First-principles data

Task: estimate the hybrid DFT (HSE06) result for the (11-20) surface of HfTaGaC (space group P-3m1) (7.9 Å film) (remark: doubtful: it includes the strain energy of another functional's geometry).
Answer: surface energy 2.63 J m-2

Task: estimate the DFT (r2SCAN) result for a neutral C vacancy in Mo2C (space group Pnnm) (24-atom cell).
Answer: average outward displacement of the defect's nearest neighbors -0.041 Å and max. displacement of host atoms 0.060 Å

Q: What does hybrid DFT (HSE06) give for La2Ti2SiO9 (space group C2/m) (remark: doubtful: it includes the strain energy of another functional's geometry)?
A: The formation energy per atom is -3.44 eV atom⁻¹.

Q: What does vdW-DF-cx give for a neutral silicon vacancy defect (site 3 of 6) in SnSi$_6$ (space group #12) (42-atom cell, Sn-rich) (remark: doubtful: it includes the strain energy of another functional's geometry)?
A: The defect formation enthalpy ΔH$_f$ is 1.64 eV.